Simulation summary

Be [P63/mmc], 1/3[-12-10](10-11) slip / r2SCAN / modulus of the Burgers vector for this slip 2.262 Å
methylated amorphous SiO2 with 2.8 Si-CH3/nm² and 1.4 OH/nm² (model of SiOCH), reaction O-H* + Ru(EtCp)2 → O-Ru(EtCp)* + EtCpH (Ru(EtCp)2 = bis(ethylcyclopentadienyl)ruthenium) at a full inhibitor layer of octylphosphonic acid (bound by OctPO3H2 + OH* → PC8H18O3* + H2O; 0.7 per nm²), cell footprint 1.45 nm² / r²SCAN+rVV10 (remark: one patch of a glass that a learned potential made; the slab may have a lower form) / partial charge of the reacting O atom at the transition state from Bader analysis -1.44 e / partial charge of the reacting H atom at the transition state from Bader analysis 0.42 e / partial charge of the reacting Ru atom at the transition state from Bader analysis 0.81 e / partial charge of the reacting C atom at the transition state from Bader analysis -0.18 e
dangling orbital on nitrogen bridging two Si atoms close to where nitrided SiO2 meets the (001) face of silicon, 1.9 Å into the amorphous SiO2 from interface 2, total charge -1, reaction: N-H + H in a bond of the channel → bare N + H2 / r2SCAN (remark: one path at one site in one model; the bonds that change differ from those named; not checked against measurements) / Ea (forward) 1.16 eV / energy of the transition state relative to the final state 0.12 eV / reaction energy 1.05 eV
gas-phase dissociative ionization e⁻ + tBuBr → CH3CBrCH3 + CH3⁺ + 2 e⁻, parent molecule: tert-butyl bromide / CCSD(T)//ωB97X-D3(BJ) / minimum energy thermochemically required for the reaction at 0 K 13.55 eV
SiMe3(OH) adsorbed on β-Si3N4(0001) with 6.0 NH2 and 6.0 NH per nm², adsorbed as the whole molecule, 0.67 per square nanometre / r²SCAN+rVV10 (remark: not checked against measurements) / adsorbate binding energy Eb (more negative = stronger binding) -0.67 eV
Sc/Ta co-substituted HfO2 (monoclinic, P21/c) with cation fractions of 6.25% and 6.25%, respectively, no applied stress, one SQS realization with cell contents Hf28Sc2Ta2O64 / HSE06 / mean static relative permittivity at constant strain 17.5 / lowest principal static κ at fixed strain 14.6 / intermediate principal clamped static permittivity ε^S 18.1 / largest principal static dielectric constant at fixed strain 19.8
gas-phase DEA channel Mg(allyl) + e⁻ → allyl⁻ + Mg / CCSD(T)//ωB97X-D3(BJ) (remark: not checked against measurements) / minimum energy thermochemically required for the reaction at 0 K 0.10 eV
Pca2_1 ZrO2 (010) slab in vacuum (2 cation layers), c-axis polarization, substitution of 2 F for one O on both sides of the slab (2 per side, cell area 27 Å²) / r²SCAN+rVV10 (remark: not checked against measurements; the film left that phase as it relaxed, and what it became depends on the search) / ⟨q_Bader⟩ of cations in cation layer 1 (surface layer = 1, average of both faces) 2.79 e
tetragonal (P42/nmc) ZrO2 with Ca on 3.12% of the cation sites and compensating vacancies on 1.56% of the O sites, stress-free, one quasi-random Zr31CaO63 cell / HSE06 (remark: the same calculation in r2SCAN+rVV10 missed its lab check) / mean static relative permittivity at constant strain 49.9 / lowest principal static κ at fixed strain 20.0 / intermediate principal clamped static permittivity ε^S 61.6 / largest principal static dielectric constant at fixed strain 68.1
PO* + * → O* + P* on Ru(10-15), with * a surface site / harmonic transition-state theory on rev-vdW-DF2 (remark: this method missed its lab check on barriers) / log10 of the rate constant of the forward reaction in s⁻¹ at 200 °C 7.6 / log10 of the rate constant of the forward reaction in s⁻¹ at 300 °C 8.5 / log10 of the rate constant of the forward reaction in s⁻¹ at 400 °C 9.2 / log10 kb (s⁻¹ per site, unit coverages) at 300 °C 0.0
surface reaction CH3O(ads) → HCHO(ads) + H(ads) on the Mo/N-terminated (001) plane of β-Mo2N / optB88-vdW//rev-vdW-DF2 (remark: the same calculation in rev-vdW-DF2 missed its lab check) / Ea from the adsorbed reactant 0.81 eV
Mo [Im-3m], unsupported (110) film with a thickness of 0.67 nm, made, 3-atomic-layer slab, ordered N adsorption on the top side at a coverage of 7.1 × 10¹⁴ atoms/cm², conduction along [001] at 300 K / r2SCAN (remark: not checked against measurements) / ballistic conductance per unit width for a Fermi level shift of -0.2 eV 8.64 G₀/nm / ballistic conductance per unit width for a Fermi level shift of -0.1 eV 8.26 G₀/nm / ballistic conductance per unit width for a Fermi level shift of +0.1 eV 7.82 G₀/nm / ballistic conductance per unit width for a Fermi level shift of +0.2 eV 7.46 G₀/nm
stepped 4H-SiC(000-1) surface with bilayer steps, H-terminated except at the reaction site, reaction SiHCl(g) → SiHCl* (addition to dangling bonds; one Si atom bonds to the bare site) at a bare Si atom at a step's edge, next to an H-covered Si atom, in-plane cell area 2.62 nm² / ωB97M-V//r²SCAN+rVV10 with a CCSD(T) cluster correction (remark: not checked against measurements) / reaction energy ΔE, separated reactants → product -2.21 eV
polar Pca2₁ phase of ZrO2 with 3.12 cat.% Ta and N on 1.56% of anion sites, zero stress, one Zr31TaO63N SQS supercell, best unconstrained minimum-energy path found for switching 32 f.u. / HSE06 on r²SCAN+rVV10 geometries / calculated band-gap energy (at the transition state) 5.23 eV
hydroxyl-covered (0001) face of alpha-Al2O3 bearing 15.3 bridged OH groups per square nanometre, Cl atom (in ClHSi; bonded to Si) of the adsorbed product of the step O-H* + O-SiHCl2* → (O)2SiHCl* + HCl (earlier: SiHCl3 binds at O-H and loses Cl as HCl), 0.73 nm⁻² coverage / r²SCAN on r²SCAN+rVV10 geometries (remark: the product may have lower forms) / Bader effective charge of chlorine in the ground state -0.79 e / q_Bader(Cl) with the core hole (hole charge included) 0.01 e / Bader electrons gained by the adsorbate upon core-hole creation (overestimates the charge transfer) 0.17
gaseous AlMe(NiPr2), name: (diisopropylamido)(methyl)aluminium / binary-encounter-Bethe (BEB) theory on Hartree-Fock orbitals with an ωB97M-V threshold (remark: not checked against measurements) / total electron ionization cross section at 8 eV 0.348 Å² / total electron ionization cross section at 10 eV 0.947 Å² / total electron ionization cross section at 12 eV 1.68 Å² / total electron ionization cross section at 15 eV 3.67 Å² / total electron ionization cross section at 20 eV 9.05 Å² / total electron ionization cross section at 30 eV 16.8 Å²
gas-phase dissociative electron attachment e⁻ + Ti(NCO)(OMe)3 → Ti(OMe)3⁻ + NCO / PBE0-D3(BJ)//ωB97X-D3(BJ) (remark: not checked against measurements) / minimum energy thermochemically required for the reaction at 0 K 4.42 eV
bare (100) face of TiN, F atom (bonded to Ti of the surface; one of 2 alike) of reacted octafluorocyclobutane (split into C4F6 (on Ti) and 2 × F (on Ti)), 0.86 nm⁻² coverage / RPBE ΔSCF on r²SCAN+rVV10 geometries (remark: not checked against measurements; other products may be lower) / F 1s BE shift (after adding the work function of the surface without adsorbates, reference: F attached to C in C4F8 vapor) -7.99 eV
the gas-phase dissociative ionization e⁻ + WH2F → WHF⁺ + H + 2 e⁻ / PBE0-D3(BJ)//ωB97X-D3(BJ) (remark: not checked against measurements) / minimum energy thermochemically required for the reaction at 0 K 11.29 eV
substitutional nitrogen impurity (N_O) in low-density (5.53 g cm⁻³) amorphous InGaZnO4, site-averaged / r2SCAN (remark: a learned potential made the glass; not checked against measurements, and a related check on crystals missed; the sites that gave a value needn't be typical) / energy change on filling the oxygen vacancy from ½N2 (charge 0 before and -1 after, Fermi level at the conduction band edge, negative if favourable) 0.54 eV / energy change on filling the oxygen vacancy from ½N2 (charge +2 before and -1 after, Fermi level at the conduction band edge, negative if favourable) 0.62 eV
wurtzite AlN, C_N center, charge 0, spin 1/2, about Cs symmetry, nucleus: Al with 3 N at 1.87 to 1.89 Å and 1 C at 2.03 Å, 2.03 Å from the atom with the most spin / HSE06 (remark: the isotropic part lacks core polarization) / isotropic hyperfine parameter a for ²⁷Al 52.6 MHz / axial part b of the aluminum-27 hyperfine interaction (A∥ = A_iso + 2b) 17.6 MHz
trigonal Te, P_Te center / r²SCAN+rVV10 with HSE06 band edges + a hydrogenic model with r²SCAN's band mass (remark: an unsure finite-size correction; spin-orbit coupling matters here, and is left out; this method missed its lab check) / acceptor level (0/-1) above Ev 0.00 eV / acceptor level (0/-1) below Ec 0.61 eV
a free-standing (11-20) film of 8 cation layers cut from wurtzite (P63mc) GaN, bare / LDA on r²SCAN+rVV10 geometries (remark: not checked against measurements) / surface energy γ (mean of both faces) 2.04 J/m² / relative energy (bulk P63mc wurtzite taken as zero) 455.8 meV per cation / absolute vacuum-level difference between the two surfaces 0.00 eV
second intermediate in the aqueous cleavage of the Al-O bond of [Al(OH)3-OSi(OH)3]⁻ (a cluster model of a silicate of Al) by H3PO4, 3 further explicit waters, etchant at 1 mol/L, a path on which the metal first binds the new group; at this point: with the bond whole and a new group other than water on the metal / ωB97M-V/SMD//B3LYP-D4 / Al–O(leaving group) Wiberg bond index 0.31 / central Al atomic charge (IAO) 1.47 e / net atomic charge of the leaving O from IAO population analysis -0.87 e